Simulation summary

compound & symmetry & case & method & substitution energy [eV] \\
\hline
AgZr4 & I4/mmm, No. 139 & cadmium substituting for silver (CdAg), 1 out of 5 & PET-MAD-S 1.6 (machine-learned potential) & -0.1 \\